First-principles data

Task: estimate the DFT-r2SCAN result for rhombohedral Al$_4$Sb$_3$As [R$\bar{3}$m, No. 166] (under 3 GPa).
Answer: atomic volume 21.3 Å³ per atom

Q: What does DFT-r2SCAN give for rhombohedral Hf$_2$InS [R3m, No. 160]?
A: The crystal density is 10.51 g/cm^3, the mean NN distance is 2.659 Å, the a-axis lattice constant is 3.422 Å, the unit-cell edge length c is 23.55 Å and the average of the 3 shortest interatomic distances from the Hf site is 2.525 Å.